Simulation summary

We ran r2SCAN+D3(BJ) on Pt3Se4Te2 [P3m1, #156] (remark: without LO-TO splitting) and found that its highest Γ-point phonon frequency is 218 cm^-1.